First-principles data

crystal & space group & system & method & remark & result \\
\hline
LaCa4Se5 & No. 139 & - & PET-OMat-S (machine-learned potential) & - & elastic constant C44 24.44 GPa; Poisson's ratio (Hill average) 0.241; longitudinal speed of sound in a polycrystal 4.718 km/s; transverse speed of sound in a polycrystal 2.756 km/s; elastic Debye temperature 303.2 K \\
pyrite-type GeN2 & - & Cl-on-Ge substitution (ClGe), 1-in-8 replacement & PET-OMat-S+D3(BJ) (machine-learned potential) & - & substitution energy 6.81 eV \\
In4BaSb2 & No. 12 & (010) surface plane, 12.7 Å thick film & r2SCAN meta-GGA & - & density of states within about 0.2 eV of the Fermi level 0.360 states/eV per atom \\
CoPS & No. 31 & - & PET-OMat-S (machine-learned potential) & - & volume 13.6 Å³ per atom \\
Pd3Ir2 & No. 166 & - & DFT (PBEsol) & without LO-TO splitting & highest zone-center phonon frequency 223 cm⁻¹ \\
InZr3N & No. 63 & P-on-N substitution (PN), 1-in-6 replacement & HSEsol & - & density of states within about 0.4 eV of the Fermi level 0.415 states/eV per atom \\
BiMoF6 & No. 148 & Sb-on-Bi substitution (SbBi), 1-in-4 replacement & r2SCAN meta-GGA & - & net spin moment of the cell 12 μB; largest spin moment on one atom 1.993 μB \\
ZnRh3Hf4 & No. 139 & (100) surface plane, 6.9 Å thick film & DFT (PBEsol) & - & density of states within about 0.2 eV of the Fermi level 0.612 states/eV per atom \\
VW2 & I4/mmm & (001) surface, 9.2 Å film & DFT-LDA & - & density of states within about 0.2 eV of the Fermi level 1.533 states/eV per atom \\
InScSr & No. 129 & (100) surface plane, 7.4 Å thick film & r2SCAN+SOC & - & density of states within about 0.2 eV of the Fermi level 0.862 states/eV per atom \\
K2LaYO4 & P2/m & Rb substituting for K (site 2 of 2), 1 in 8 & r2SCAN meta-GGA & - & calculated widest gap near the Fermi level 3.994 eV; calculated gap between filled and empty levels 3.994 eV \\
ZnCa3 & No. 62 & - & DFT (PBEsol) & - & volume 32.8 Å³ per atom \\